PBE0-D3(BJ) on r2SCAN+rVV10 geometries run on SiOCN (amorphous, 11 at% H, model formula Si₄₀O₄₀N₁₈C₁₀H₁₄), reaction Si-C + H2O → Si-OH + H-C of one molecule with one Si-C bond, one typical site, d(Si–C) = 1.86 Å, ∠Si–C–X = 109°, 110° and 112° to this bond, attacked Si coordination 2 O + 1 N + 1 C, leaving C coordination 2 H + 2 Si (remark: the glass is a bond-switching model) finished: computed Eg(Γ) before the molecule arrives = 6.46 eV, computed supercell band gap at Γ with the unreacted molecule nearby = 6.50 eV, computed electronic gap of the cell at k = 0 in the transition state (TS) = 6.32 eV, computed cell bandgap at the Γ point after the reaction = 6.47 eV
PBE0-D3(BJ) on r2SCAN+rVV10 geometries run on amorphous Si2N2O, reaction Si-N + HF → Si-F + H-N of one molecule with one Si-N bond, at one 1.73 Å bond picked for a low transition state, with the attacked Si bonded to 3 O and 1 N, and the leaving N to 3 Si at angles of 116° and 123° to the bond (remark: a learned potential made the glass) finished: computed Eg(Γ) before the molecule arrives = 5.38 eV, computed supercell band gap at Γ with the unreacted molecule nearby = 5.48 eV
PBE0-D3(BJ) on r2SCAN+rVV10 geometries run on amorphous phase of La₂Si₂O₇, reaction La-O + H2O → La-OH + H-O of one molecule with one La-O bond, one site selected for a low-lying product, d(La–O) = 2.36 Å, ∠La–O–La = 109° and 110° involving this bond, attacked La with 7 O neighbors, leaving O with 3 La (remark: a learned potential made the glass; the molecule falls apart with no barrier; the attacked bond doesn't fully break) finished: computed cell bandgap at the Γ point after the reaction = 6.82 eV
PBE0-D3(BJ) on r2SCAN+rVV10 geometries run on amorphous GeS2, reaction S-S + HF → S-F + H-S of one molecule with one S-S bond, at one 2.05 Å bond picked for a low transition state and as typical, with the attacked S bonded to 1 S and 1 Ge, and the leaving S to 1 S and 1 Ge at an angle of 100° to the bond (remark: a learned potential made the glass; the highest of 2 saddles; a higher saddle may lie on the way) finished: computed electronic gap of the cell at k = 0 in the transition state (TS) = 2.61 eV
r2SCAN+rVV10 run on amorphous phase of InGaZnO₄, reaction Ga-O + HF → Ga-F + H-O of one molecule with one Ga-O bond, one site chosen for a low-lying TS, bond length 2 Å, attacked Ga neighbors: 5 O, leaving O neighbors: 2 Ga + 2 In, angles to the bond: 93°, 100°, 121° (remark: a learned potential made the glass; the molecule splits at another bond first; the attacked bond doesn't fully break) finished: computed cell bandgap at the Γ point after the reaction = 1.46 eV
r2SCAN+rVV10 run on amorphous phase of ZrO₂, reaction Zr-O + NH3 → Zr-NH2 + H-O of one molecule with one Zr-O bond, attack on Zr bonded to 7 O, cleaving one typical 2.02 Å bond to O that links 3 Zr, at 107° and 145° to that bond (remark: a learned potential made the glass; the attacked bond doesn't fully break) finished: computed electronic gap of the cell at k = 0 in the transition state (TS) = 3.90 eV, computed cell bandgap at the Γ point after the reaction = 3.81 eV
PBE0-D3(BJ) on r2SCAN+rVV10 geometries run on fluorinated silicate glass (SiOF) containing 7 at.% F (Si₃₆F₈O₆₈ cell), reaction Si-O + NH3 → Si-NH2 + H-O of one molecule with one Si-O bond, single typical site: bond length 1.62 Å, Si under attack with 4 O neighbors, departing O with 2 Si neighbors and a bond angle of 150° (remark: the glass is a bond-switching model) finished: computed Eg(Γ) before the molecule arrives = 8.47 eV, computed supercell band gap at Γ with the unreacted molecule nearby = 6.64 eV, computed electronic gap of the cell at k = 0 in the transition state (TS) = 7.13 eV, computed cell bandgap at the Γ point after the reaction = 7.50 eV
PBE0-D3(BJ) on r2SCAN+rVV10 geometries run on P-doped silica glass (PSG, atomic P/Si = 1/8, Si₃₂P₄O₇₄ supercell), reaction P=O + H2O → P(OH)-OH of one molecule with one P=O bond, selected typical bond: 1.45 Å, bonds from target P to O: 1.45, 1.55, 1.55 and 1.59 Å, coordination of the double-bond O: 1 P (remark: the glass is a bond-switching model) finished: computed Eg(Γ) before the molecule arrives = 7.79 eV, computed supercell band gap at Γ with the unreacted molecule nearby = 7.53 eV, computed electronic gap of the cell at k = 0 in the transition state (TS) = 7.45 eV, computed cell bandgap at the Γ point after the reaction = 7.69 eV
PBE0-D3(BJ) on r2SCAN+rVV10 geometries run on amorphous phase of As₂Se₃, reaction As-As + H2O → As-OH + H-As of one molecule with one As-As bond, at one 2.57 Å bond picked as typical, with the attacked As bonded to 2 Se and 1 As, and the leaving As to 2 Se and 1 As at angles of 96° and 97° to the bond (remark: a learned potential made the glass) finished: computed Eg(Γ) before the molecule arrives = 2.62 eV, computed supercell band gap at Γ with the unreacted molecule nearby = 2.59 eV, computed cell bandgap at the Γ point after the reaction = 2.59 eV
PBE0-D3(BJ) on r2SCAN+rVV10 geometries run on borophosphosilicate glass with three B and two P to 14 Si (modelled as Si28B6P4O75), reaction P-O + NH3 → P-NH2 + H-O of one molecule with one P-O bond, at one 1.56 Å bond picked as typical, with the attacked P bonded to 4 O, and the leaving O to 1 P and 1 Si at an angle of 151° to the bond (remark: the glass is a bond-switching model; the highest of 2 saddles; the H passes by way of another atom; a higher saddle may lie on the way) finished: computed electronic gap of the cell at k = 0 in the transition state (TS) = 6.93 eV
PBE0-D3(BJ) on r2SCAN+rVV10 geometries run on amorphous phase of Hf₂Si₂O₅N₂, reaction Si-N + H2O → Si-OH + H-N of one molecule with one Si-N bond, single representative site, d(Si–N) = 1.69 Å, attacked Si coordination: 2 O + 2 N, leaving N coordination: 3 Si, ∠Si–N–Si = 120° and 151° to the breaking bond (remark: a learned potential made the glass) finished: computed Eg(Γ) before the molecule arrives = 4.85 eV, computed supercell band gap at Γ with the unreacted molecule nearby = 4.97 eV
r2SCAN+rVV10 run on amorphous phase of SiO₂, reaction Si-O + NH3 → Si-NH2 + H-O of one molecule with one Si-O bond, single typical site: bond length 1.63 Å, Si under attack with 4 O neighbors, departing O with 2 Si neighbors and a bond angle of 126° (remark: a learned potential made the glass) finished: computed Eg(Γ) before the molecule arrives = 6.22 eV, computed supercell band gap at Γ with the unreacted molecule nearby = 5.49 eV, computed electronic gap of the cell at k = 0 in the transition state (TS) = 5.08 eV, computed cell bandgap at the Γ point after the reaction = 5.29 eV
PBE0-D3(BJ) on r2SCAN+rVV10 geometries run on amorphous phase of MgSiO₃, reaction Si-O + H2O → Si-OH + H-O of one molecule with one Si-O bond, at one 1.55 Å bond between the attacked Si (bonded to 4 O) and the leaving O (bonded to 1 Si and 1 Mg, bond angle 151°), selected for its low transition state (remark: a learned potential made the glass; the attacked bond doesn't fully break) finished: computed electronic gap of the cell at k = 0 in the transition state (TS) = 6.14 eV, computed cell bandgap at the Γ point after the reaction = 6.10 eV
r2SCAN+rVV10 run on OSG (SiCOH) with two methyl groups per three Si atoms (modeled as Si₂₇C₁₈O₄₅H₅₄), reaction Si-O + CH3OH → Si-OCH3 + H-O of one molecule with one Si-O bond, single typical site: bond length 1.62 Å, Si under attack with 4 O neighbors, departing O with 2 Si neighbors and a bond angle of 145° (remark: the glass is a bond-switching model) finished: computed Eg(Γ) before the molecule arrives = 6.12 eV, computed supercell band gap at Γ with the unreacted molecule nearby = 5.21 eV, computed electronic gap of the cell at k = 0 in the transition state (TS) = 5.74 eV, computed cell bandgap at the Γ point after the reaction = 6.18 eV
PBE0-D3(BJ) on r2SCAN+rVV10 geometries run on low-k organosilicate glass (SiCOH) with a 1:1 CH3:Si ratio (Si₂₂C₂₂O₃₃H₆₆ supercell), reaction Si-O + H2 → Si-H + H-O of one molecule with one Si-O bond, one bond selected for low ETS, r = 1.63 Å, θ(Si–O–Si) = 132°, nearest neighbors of attacked Si: 3 O and 1 C, of leaving O: 2 Si (remark: the glass is a bond-switching model) finished: computed Eg(Γ) before the molecule arrives = 7.60 eV, computed supercell band gap at Γ with the unreacted molecule nearby = 7.66 eV, computed electronic gap of the cell at k = 0 in the transition state (TS) = 6.71 eV, computed cell bandgap at the Γ point after the reaction = 7.70 eV
PBE0-D3(BJ) on r2SCAN+rVV10 geometries run on amorphous phase of HfO₂, reaction Hf-O + HF → Hf-F + H-O of one molecule with one Hf-O bond, single representative site, r(Hf–O) = 2.17 Å, 7 O on the attacked Hf, 4 Hf on the leaving O, angles to the bond 101°/106°/130° (remark: a learned potential made the glass) finished: computed Eg(Γ) before the molecule arrives = 6.33 eV